Calculations on a sheet of BiAsSTe2 (on the lattice of BiSbSTe2) with GGA-PBE yield a computed band gap of 0.7 eV.